Computed values

a-InGaZnO4 (low density, 5.24 g/cc), O atom (bonded to 1 In, 1 Ga and 2 Zn; to 1 In, 1 Ga and 1 Zn without the defect; 2.00 Å from the defect) at an O vacancy (charge +2; the missing O was bonded to 1 In, 1 Ga and 1 Zn; nearest metals In at 1.8 Å, Zn at 2.1 Å, Ga at 2.5 Å, Zn at 2.8 Å and Zn at 3.1 Å) / r2SCAN (remark: not checked against measurements; a learned potential made the glass; includes a lasting rearrangement of the glass; without the cell's charged background, about 0.2 eV higher per unit of positive charge; with the core hole its sign may differ) / initial-state O 1s binding-energy shift (relative to its element's mean in the defect-free film): 0.91 eV / initial-state O 1s binding-energy shift (relative to the same atom without the defect): 0.74 eV